Calculated properties

TaCu2Al (P4mm), (110) surface, 8.0 Å film by HISS => density of states within about 0.2 eV of the Fermi energy 0.383 states/eV per atom
TiNb3C3 (11-20) surface (R3m, #160), 6.2 Å thick by HSE06 (remark: doubtful: the k-mesh, or the interpolation on it, may be too coarse) => density of states within about 0.2 eV of the Fermi energy 0.399 states/eV per atom
Ti4IrAu (110) surface (P4/mmm, #123), 6.4 Å thick by PBEsol => density of states within about 0.2 eV of the Fermi energy 1.492 states/eV per atom
TaCo2Ni, (100) film, about 9 Å thick, with Ru for the outermost Co by PBEsol => density of states within about 0.2 eV of the Fermi energy 1.088 states/eV per atom, spin polarization around the Fermi energy -18.69 %, max. atomic spin moment m_s 0.928 μB
MnFeAl2 (100) surface (I-4m2, #119), 3.6 Å thick by HSE06 => density of states within about 0.2 eV of the Fermi energy 0.302 states/eV per atom, spin polarization around the Fermi energy -8.34 %, max. atomic spin moment m_s 3.795 μB
BaRhIrSn2 (I-4m2, #119) by r2SCAN+SOC => density of states within about 0.2 eV of the Fermi energy 0.363 states/eV per atom
Sr3Pd2Ge4 (C2/m, #12) by HSE06 => density of states within about 0.2 eV of the Fermi energy 0.336 states/eV per atom
BaMgAu2Ga (100) surface (I-4m2, #119), 8.9 Å thick by HSE06 (remark: doubtful) => density of states within about 0.2 eV of the Fermi energy 0.379 states/eV per atom
TiTa2Nb2 (C2/m), (100) surface, 6.7 Å film by LDA => density of states within about 0.2 eV of the Fermi energy 1.379 states/eV per atom
La3Rh2AgIn3 (P-62m) by PBEsol => density of states within about 0.2 eV of the Fermi energy 0.721 states/eV per atom
CaFeC (P4/nmm, #129) by mBEEF => density of states within about 0.2 eV of the Fermi energy 0.529 states/eV per atom
MgY2Ag, (110) film, t ≈ 10 Å, outermost Ag atoms replaced with Cu by MS-B86bl => density of states within about 0.2 eV of the Fermi energy 0.977 states/eV per atom
Au5In (110) surface (P2/m, #10), 11.4 Å thick by vdW-DF3-opt1 (remark: doubtful: the cells may differ in a second way, such as a distortion that only some of them made, so their differences needn't come from the stated change) => density of states within about 0.2 eV of the Fermi energy 0.273 states/eV per atom
Ca3ZrPd4 (110) surface (P4/mmm, #123), 7.2 Å thick by r²SCAN (remark: doubtful) => density of states within about 0.2 eV of the Fermi energy 0.488 states/eV per atom
NbW4S10 (Cm, #8), sheet, 1-layer by HSE12s => density of states within about 0.2 eV of the Fermi energy 0.183 states/eV per atom
Sc2Te3 (C2/m, #12) by LDA => density of states within about 0.2 eV of the Fermi energy 0.069 states/eV per atom
Au3In2Sb (010) surface (Cmcm, #63), 7.4 Å thick by PBEsol (remark: doubtful) => density of states within about 0.2 eV of the Fermi energy 0.541 states/eV per atom
RuRhCo (110) surface (I4mm, #107), 9.3 Å thick by HISS => density of states within about 0.2 eV of the Fermi energy 0.396 states/eV per atom, spin polarization around the Fermi energy -32.14 %
Zr2TaGe2 (P4/mbm), (100) surface, 10.4 Å film by PBEsol => density of states within about 0.2 eV of the Fermi energy 0.837 states/eV per atom
Cu2P (111) surface (Fm-3m, #225), 15.6 Å thick by LDA => density of states within about 0.2 eV of the Fermi energy 0.440 states/eV per atom
LaO, (110) film, t ≈ 10 Å, outermost La atoms replaced with Lu by PBEsol => density of states within about 0.2 eV of the Fermi energy 0.687 states/eV per atom
MgNbPt2 (110) surface (P4/mmm, #123), 6.1 Å thick by HSE06 => density of states within about 0.2 eV of the Fermi energy 0.454 states/eV per atom
BaMgAuZn (11-20) surface (R3m, #160), 4.7 Å thick by HSE06 => density of states within about 0.2 eV of the Fermi energy 0.525 states/eV per atom
TiTe2 (P6_3mc, #186), sheet, 1-layer by TM => density of states within about 0.2 eV of the Fermi energy 0.453 states/eV per atom